With HSE06, we obtain for the (0001) surface of α-quartz GeO2 [P3221] (5.7 Å film) an ionization energy of 9.3 eV.